{"formula": "MgAg₆Al", "sg": "P4/mmm, No. 123", "case": "Hg replacing Al, sublattice concentration 1/4", "xc": "r2SCAN+rVV10", "substitution energy [eV]": 0.2}
{"formula": "SrFeOsO6", "sg": "P312", "xc": "HSEsol", "remark": "doubtful", "volume [Å³ per atom]": 13}
{"formula": "Pd₆ZnIn₅(010)", "sg": "C2/m, No. 12", "case": "6.8 Å thick layer", "xc": "r2SCAN", "surface energy [J/m²]": 0.8}
{"formula": "Sc3Pd12Sn", "sg": "P4/mmm", "case": "neutral Pd vacancy (site 2 of 5), 32-atom cell", "xc": "r2SCAN+D3(BJ)-ATM", "density of states within about 0.4 eV of the Fermi level [states/eV per atom]": 0.528}
{"formula": "SnPtS3Se", "sg": "Cm", "xc": "r2SCAN+D3(BJ)", "computed smallest direct gap [eV]": 1.577}
{"formula": "Pd₃CuZn", "sg": "Cmcm, No. 63", "xc": "r2SCAN+SOC", "volume [Å³ per atom]": 14}
{"formula": "Ti₂ZnGa", "sg": "P4/mmm, No. 123", "case": "neutral Ga antisite on the Ti site, pure-element reservoirs, 32-atom supercell", "xc": "BEEF-vdW", "remark": "doubtful: it includes the strain energy of another functional's geometry", "defect formation energy [eV]": 0.4}
{"formula": "HFeO2", "sg": "P1", "xc": "rVV10", "largest spin moment on one atom [μB]": 3.541, "measured": "HFeO2 (goethite, Pnma): ordered moment = 3.8 μB (for Fe)"}
{"formula": "Ag₂Cu₇Al₃(010)", "sg": "Imm2, No. 44", "case": "5.5 Å thick layer", "xc": "HSE06", "computed band gap [eV]": 0.0}
{"formula": "MnAl₁₂", "sg": "Im3̄, No. 204", "case": "Ga replacing Al, sublattice concentration 1/24", "xc": "r2SCAN", "substitution energy [eV]": 0.1}
{"formula": "InAl2As3", "sg": "Pmn21", "case": "(100) surface, 8.2 Å film", "xc": "HSE06", "computed band gap [eV]": 1.9}
{"formula": "Zr₂S₃", "sg": "P3̄1c, No. 163", "case": "neutral vacancy on the Zr sublattice (site 3 of 3), periodic cell with 40 atoms", "xc": "PBEsol", "density of states within about 0.4 eV of the Fermi level [states/eV per atom]": 0.393}
{"formula": "FePt₂Ni₂(112̄0)", "sg": "R3m, No. 160", "case": "5.3 Å thick layer", "xc": "PBEsol+DMFT", "largest lasting moment of a d shell in the paramagnet [μB]": 2.889, "largest instantaneous moment of a d shell [μB]": 3.012}
{"formula": "Sc2Ag3Ga2", "sg": "Cmmm", "case": "(110) surface, 12.0 Å film", "xc": "HLE17", "density of states within about 0.2 eV of the Fermi level [states/eV per atom]": 0.623}
{"formula": "ZrTiPd2", "case": "(110) film, about 13 Å thick (on the ordered crystal's own axes), with Zn for the outermost Pd", "xc": "r2SCAN", "density of states within about 0.2 eV of the Fermi level [states/eV per atom]": 0.782, "spin polarisation near the Fermi level [%]": 0.85, "largest spin moment on one atom [μB]": 1.234}
{"formula": "YSc₂In₃N₆", "sg": "P4/mmm, No. 123", "case": "Zr replacing Y, sublattice concentration 1/4", "xc": "HSE06", "computed gap between filled and empty levels [eV]": 0.000}
{"formula": "ordered Au₂Zn₀.₅Cd₀.₅SiSe₄", "sg": "Pm, No. 6", "xc": "HSE06", "energy of formation [eV per atom]": -0.4}
{"formula": "ZnIn₄P₄S(112̄0)", "sg": "R3m, No. 160", "case": "8.2 Å thick layer", "xc": "SCAN+rVV10", "ionization potential [eV]": 5.5}
{"formula": "ZrAuGa", "sg": "P3m1, No. 156", "case": "neutral Au antisite on the Zr site, periodic cell with 54 atoms", "xc": "r2SCAN", "mean outward shift of the defect site's first shell of neighbours [Å]": -0.004, "largest shift of a host atom [Å]": 0.157}
{"formula": "Ba₄PtAg₂(110)", "sg": "C2/m, No. 12", "case": "4.5 Å thick layer", "xc": "r2SCAN", "density of states within about 0.2 eV of the Fermi level [states/eV per atom]": 0.863}
{"formula": "SbTeCl", "sg": "P3m1, No. 156", "case": "neutral Te antisite on the Cl site, periodic cell with 27 atoms", "xc": "rVV10", "remark": "doubtful: the moment doesn't fit the electron count, so bands are partly filled on this k-mesh", "net spin moment of the cell [μB]": 0.748, "largest spin moment on one atom [μB]": 0.229}
{"formula": "Eu₃B₂O₆", "sg": "R3̄c, No. 167", "case": "neutral vacancy on the B sublattice, pure-element reservoirs, 44-atom supercell", "xc": "PBEsol", "defect formation energy [eV]": -0.2}
{"formula": "Mg₂YSi₂", "sg": "P2/m, No. 10", "case": "As replacing Si, sublattice concentration 1/12", "xc": "mBEEF", "remark": "doubtful: it includes the strain energy of another functional's geometry", "substitution energy [eV]": -0.6}
{"formula": "MgVO₃", "sg": "Cmcm, No. 63", "case": "Nb replacing vanadium, sublattice concentration 1/8", "xc": "HSE06", "computed gap between filled and empty levels [eV]": 1.854, "net spin moment of the cell [μB]": 8, "largest spin moment on one atom [μB]": 1.064}